Crystal & Symmetry & System & Functional & Remark & Result \\
\hline
cubic ZnBe$_3$Se$_4$ & P$\bar{4}$3m & at 8 GPa & PET-OMAD-S (machine-learned potential) & - & atomic volume 16.6 Å³ per atom \\
Fr4BiAsSb4 & Fmm2 & - & DFT-r2SCAN & doubtful & conduction-band effective mass 1.56 m_e \\
Al5As2Sb3 & Imm2 & - & DFT-r2SCAN & - & volumetric mass density 4.048 g/cc; mean nearest-neighbour distance 2.532 Å; a-axis length 4.226 Å; lattice constant b 21.12 Å; c-axis length 5.976 Å; ⟨d$_{NN}$⟩ (Al site, 4-fold coordination) 2.590 Å \\
GeBiTe3 & R-3 & +1.5% uniaxial strain along [1-100] & PET-OMat-S+D3(BJ) (machine-learned potential) & - & atomic volume 32.3 Å³ per atom \\